r²SCAN predicts that tetragonal (P42/nmc) Hf0.75Zr0.25O2 with Gd on 12.5% of the cation sites and compensating vacancies on 3.12% of the O sites (stress-free, one quasi-random Hf21Zr7Gd4O62 cell) (remark: the same calculation in r2SCAN+rVV10 missed its lab check; the tetragonal cell has distorted in this method; nearer to cubic than to tetragonal) has a total energy difference with respect to the polar Pca2_1 polymorph of -2.6 meV per formula unit.
r²SCAN+rVV10 gives monoclinic Hf0.5Zr0.5O2, space group P21/c, with La on 12.5% and Mo on 6.25% of cation sites (relaxed lattice parameters and positions (zero stress), one Hf13Zr13La4Mo2O64 SQS, no configurational averaging) (remark: not checked against measurements; the monoclinic phase is strongly distorted) a total energy difference with respect to the polar Pca2_1 polymorph of -17.3 meV per formula unit.
LDA gives Al,H-codoped t-Hf0.5Zr0.5O2 (P42/nmc) with 6.25% Al on the cation sublattice and 3.12% H on the anion sublattice (relaxed lattice parameters and positions (zero stress), one Hf15Zr15Al2O62H2 SQS, no configurational averaging) (remark: the same calculation in r2SCAN+rVV10 missed its lab check; the tetragonal cell is distorted, and is tetragonal only on average) a total energy difference with respect to the polar Pca2_1 polymorph of 6.9 meV per formula unit.
LDA predicts that antipolar orthorhombic (Pbca) HfO2 co-doped with 9.38 cat.% Al and 9.38 cat.% V (relaxed lattice parameters and positions (zero stress), one Hf26Al3V3O64 SQS, no configurational averaging) (remark: not checked against measurements) has a total energy difference with respect to the polar Pca2_1 polymorph of 23.9 meV per formula unit.
r²SCAN predicts that m-ZrO2 (P21/c) with 3.12% Se on the anion sublattice (Zr32O62Se2 cell at its equilibrium lattice parameters) (remark: not checked against measurements) has a total energy difference with respect to the polar Pca2_1 polymorph of -59.3 meV per formula unit.
r²SCAN predicts that monoclinic Hf0.75Zr0.25O2, space group P21/c, doped with yttrium (12.5% of cation sites) and containing 3.12% compensating oxygen vacancies (relaxed lattice parameters and positions (zero stress), one Hf21Zr7Y4O62 SQS, no configurational averaging) (remark: not checked against measurements) has a total energy difference with respect to the polar Pca2_1 polymorph of -31.6 meV per formula unit.
r²SCAN gives monoclinic HfO2, space group P21/c, doped with terbium (6.25% of cation sites) and containing 1.56% compensating oxygen vacancies (relaxed lattice parameters and positions (zero stress), one Hf30Tb2O63 SQS, no configurational averaging) (remark: not checked against measurements) a total energy difference with respect to the polar Pca2_1 polymorph of -50.1 meV per formula unit.
PBEsol predicts that HfO2 in the non-polar Pbcn orthorhombic phase with La at 6.25% of the cation sites and O vacancies at 1.56% (charge-compensating) plus 1.56% (uncompensated) of the O sites (relaxed lattice parameters and positions (zero stress), one Hf30La2O62 SQS, no configurational averaging) (remark: not checked against measurements) has a total energy difference with respect to the polar Pca2_1 polymorph of 73.8 meV per formula unit.
r²SCAN predicts that antipolar orthorhombic (Pbca) HfO2 co-doped with 6.25 cat.% Ba and 12.5 cat.% Nb (relaxed lattice parameters and positions (zero stress), one Hf26Nb4Ba2O64 SQS, no configurational averaging) (remark: not checked against measurements) has a total energy difference with respect to the polar Pca2_1 polymorph of -16.9 meV per formula unit.
LDA predicts that antipolar o-ZrO2 (Pbca) doped with 6.25 cat.% La and with F on 3.12% of the anion sites (relaxed lattice parameters and positions (zero stress), one Zr30La2O62F2 SQS, no configurational averaging) (remark: not checked against measurements) has a total energy difference with respect to the polar Pca2_1 polymorph of -7.7 meV per formula unit.
PBEsol gives antipolar orthorhombic (Pbca) ZrO2 with Y on 3.12% of the cation sites and H on 1.56% of the anion sites (stress-free, one quasi-random Zr31YO63H cell) (remark: not checked against measurements) a total energy difference with respect to the polar Pca2_1 polymorph of -9.1 meV per formula unit.
PBEsol gives Hf0.75Zr0.25O2 in the orthorhombic Pbcn structure with 3.12% Ti substitution on the cation sublattice (relaxed lattice parameters and positions (zero stress), one Hf23Zr8TiO64 SQS, no configurational averaging) (remark: not checked against measurements) a total energy difference with respect to the polar Pca2_1 polymorph of 64.6 meV per formula unit.
r²SCAN gives Tm:Hf0.5Zr0.5O2 in the antipolar Pbca phase, 6.25 cation% Tm, with compensating V_O on 1.56% of O sites (relaxed lattice parameters and positions (zero stress), one Hf15Zr15Tm2O63 SQS, no configurational averaging) (remark: not checked against measurements) a total energy difference with respect to the polar Pca2_1 polymorph of -9.8 meV per formula unit.
LDA gives monoclinic (P21/c) Hf0.75Zr0.25O2 with uncompensated vacancies on 6.25% of the O sites (stress-free, one quasi-random Hf24Zr8O60 cell) (remark: not checked against measurements) a total energy difference with respect to the polar Pca2_1 polymorph of -30.5 meV per formula unit.
PBEsol predicts that antipolar orthorhombic (Pbca) ZrO2 co-doped with 3.12 cat.% Sc and 3.12 cat.% V (relaxed lattice parameters and positions (zero stress), one Zr30ScVO64 SQS, no configurational averaging) (remark: not checked against measurements) has a total energy difference with respect to the polar Pca2_1 polymorph of -4.1 meV per formula unit.
r²SCAN+rVV10 gives antipolar orthorhombic (Pbca) Hf0.5Zr0.5O2 co-doped with 6.25 cat.% Y and 3.12 cat.% W (relaxed lattice parameters and positions (zero stress), one Zr15Hf14Y2WO64 SQS, no configurational averaging) (remark: not checked against measurements) a total energy difference with respect to the polar Pca2_1 polymorph of -16.5 meV per formula unit.
PBEsol predicts that monoclinic HfO2, space group P21/c, doped with thulium (12.5% of cation sites) and containing 3.12% compensating oxygen vacancies (relaxed lattice parameters and positions (zero stress), one Hf28Tm4O62 SQS, no configurational averaging) (remark: not checked against measurements) has a total energy difference with respect to the polar Pca2_1 polymorph of -35.6 meV per formula unit.
PBEsol gives monoclinic (P21/c) Hf0.5Zr0.5O2 with Ca on 6.25% of the cation sites and Ta on 12.5% of the cation sites (stress-free, one quasi-random Hf13Zr13Ta4Ca2O64 cell) (remark: not checked against measurements) a total energy difference with respect to the polar Pca2_1 polymorph of -68.5 meV per formula unit.
HSE06 on r²SCAN+rVV10 geometries predicts that monoclinic (P21/c) HfO2 with Sr on 3.12% of the cation sites, compensating vacancies on 1.56% of the O sites and uncompensated vacancies on 1.56% of the O sites (stress-free, one quasi-random Hf31SrO62 cell) (remark: not checked against measurements) has a total energy difference with respect to the polar Pca2_1 polymorph of -51.5 meV per formula unit.
r²SCAN+rVV10 predicts that Sc+V co-substituted Hf0.5Zr0.5O2 with the tetragonal P42/nmc structure (cation-site fractions: 9.38% Sc, 9.38% V) (relaxed lattice parameters and positions (zero stress), one Hf13Zr13Sc3V3O64 SQS, no configurational averaging) (remark: this method missed its lab check) has a total energy difference with respect to the polar Pca2_1 polymorph of -19.0 meV per formula unit.
HSE06 on r²SCAN+rVV10 geometries predicts that Sc+Mo co-substituted Hf0.5Zr0.5O2 with the tetragonal P42/nmc structure (cation-site fractions: 12.5% Sc, 6.25% Mo) (relaxed lattice parameters and positions (zero stress), one Hf13Zr13Sc4Mo2O64 SQS, no configurational averaging) (remark: the same calculation in r2SCAN+rVV10 missed its lab check) has a total energy difference with respect to the polar Pca2_1 polymorph of 6.9 meV per formula unit.
HSE06 on r²SCAN+rVV10 geometries gives monoclinic ZrO2, space group P21/c, with Al on 3.12% and V on 3.12% of cation sites (relaxed lattice parameters and positions (zero stress), one Zr30AlVO64 SQS, no configurational averaging) (remark: not checked against measurements) a total energy difference with respect to the polar Pca2_1 polymorph of -61.3 meV per formula unit.
r²SCAN gives monoclinic ZrO2, space group P21/c, with Sc on 12.5% and W on 6.25% of cation sites (relaxed lattice parameters and positions (zero stress), one Zr26Sc4W2O64 SQS, no configurational averaging) (remark: not checked against measurements) a total energy difference with respect to the polar Pca2_1 polymorph of -55.8 meV per formula unit.
r²SCAN+rVV10 predicts that Sc/Mo co-doped orthorhombic Pbcn HfO2 with 12.5% Sc and 6.25% Mo on the cation sites (relaxed lattice parameters and positions (zero stress), one Hf26Sc4Mo2O64 SQS, no configurational averaging) (remark: not checked against measurements) has a total energy difference with respect to the polar Pca2_1 polymorph of 36.4 meV per formula unit.